DFT results

When the Σ33 (714)[11-2] symmetric tilt grain boundary in diamond-cubic Si is calculated with DFT (r2SCAN) (remark: from thin grains and few k-points, so it can be tenths of an eV off; may depend on the cell's size), the calculated E_gap is 1.01 eV.

We ran DFT (r2SCAN) on Al1 N1 in No. 186 (wurtzite, (0001)[11̄00] shear at a fixed hydrostatic pressure of 4 GPa, other stress components relaxed, stress and strain relative to the hydrostatic state) (remark: on a coarse k-mesh that may miss the band edges) and found that its bandgap at the r2SCAN peak stress is 4.06 eV.